Simulation summary

Formula, System, Theory, Remark, Result
surface step CH2C(CH)O* + O* → CH2C(C)O* + OH* on the (0001) face of ruthenium, -, rev-vdW-DF2, this method missed its lab check, activation energy relative to the separately adsorbed reactants 1.52 eV
gaseous RhCp(CO)(OH2)⁺, cation of: aqua(carbonyl)(cyclopentadienyl)rhodium, ωB97M-V//ωB97X-D3(BJ), -, spin multiplicity of the ground state 2
"amorphous mixed oxide of indium, gallium and zinc in the atomic proportions 1:1:2", "Zn atom (neighbours O at 1.88, 1.92 and 1.97 Å; nearest metal In at 3.00 Å; 2.42 Å from the defect) at an O vacancy (charge +1; the missing O was bonded to 1 In and 2 Zn; nearest metals Zn at 1.9 Å, In at 2.0 Å, Zn at 2.4 Å, Zn at 2.8 Å and In at 3.4 Å)", r2SCAN, a learned potential made the glass; this form is never the stable one in HSE06, local s spin magnetization inside the PAW sphere 0.005 electrons; p-electron spin moment of the atom within its PAW sphere 0.007 electrons; d contribution to the atomic spin moment inside the PAW sphere 0.008 electrons
MeSH adsorbed on bare monoclinic WO3(001), "molecular adsorption, coverage 0.92 nm⁻²", r2SCAN+rVV10, -, "q_ads (Bader, net) 0.15 e; vacuum level shift upon adsorption -0.61 eV"